DFT results

| crystal | system | functional | remark | result |
|---|---|---|---|---|
| bare W(110) surface | HfCl4 adsorbed on a full inhibitor layer of benzoic acid (bound by PhCOOH → C7H5O2* + ½ H2; 2.0 per nm²), less one molecule per cell,, supercell area of 1.48 nm² | transition-state theory on r²SCAN+rVV10 | not checked against measurements; with estimated vibrations | activation energy for molecular desorption from the Arrhenius equation at 250 °C 3.48 eV; log10 of the pre-exponential factor for molecular desorption in s⁻¹ at 250 °C 18.3; log10(k_des/s⁻¹) for molecular desorption at 150 °C -23.1; log10(k_des/s⁻¹) for molecular desorption at 250 °C -15.2; log10(k_des/s⁻¹) for molecular desorption at 350 °C -9.8 |
| monoclinic HfO2(001) (aminated, bridging NH2: 3.8 nm⁻², bridging OH: 3.8 nm⁻²) | Mo(CO)6 adsorbed, supercell area of 1.06 nm² | transition-state theory on optB88-vdW//r²SCAN+rVV10 | not checked against measurements; the slab has a lower form | activation energy for molecular desorption from the Arrhenius equation at 250 °C 0.55 eV; log10(k_des/s⁻¹) for molecular desorption at 150 °C 10.3; log10(k_des/s⁻¹) for molecular desorption at 250 °C 11.6; log10(k_des/s⁻¹) for molecular desorption at 350 °C 12.5; log10(k_des/s⁻¹) for molecular desorption at 450 °C 13.0 |
| clean TiN(100) | MoCl5 adsorbed on a full inhibitor layer of 1,2-ethanedithiol (bound by ethanedithiol → C2H5S2* + ½ H2; 3.4 per nm²), supercell area of 1.78 nm² | transition-state theory on r²SCAN+rVV10 | not checked against measurements; it binds more strongly between the inhibitors; its electronic state is in doubt; the adsorbed precursor is ionized, so this holds only at about one per cell; the reference layer relaxed to a lower form; with estimated vibrations | activation energy for molecular desorption from the Arrhenius equation at 400 °C 1.83 eV; log10 of the pre-exponential factor for molecular desorption in s⁻¹ at 400 °C 16.8; log10(k_des/s⁻¹) for molecular desorption at 250 °C -0.8; log10(k_des/s⁻¹) for molecular desorption at 400 °C 3.1; log10(k_des/s⁻¹) for molecular desorption at 550 °C 5.6 |
| amorphous SiO2 film surface with an areal OH density of 4.1/nm² | tetrakis(dimethylamido)hafnium adsorbed on a full inhibitor layer of (dimethylamino)dimethyl(octyl)silane (bound by SiMe2(nOct)(NMe2) + H* → SiC10H23* + C2H7N; 2.8 per nm²), supercell area of 1.45 nm² | transition-state theory on HSE06-D3(BJ)//r²SCAN+rVV10 | not checked against measurements; one patch of a glass that a learned potential made; the slab has a lower form; with estimated vibrations | activation energy for molecular desorption from the Arrhenius equation at 250 °C 0.88 eV; log10(k_des/s⁻¹) for molecular desorption at 150 °C 8.5; log10(k_des/s⁻¹) for molecular desorption at 250 °C 10.6; log10(k_des/s⁻¹) for molecular desorption at 350 °C 11.9 |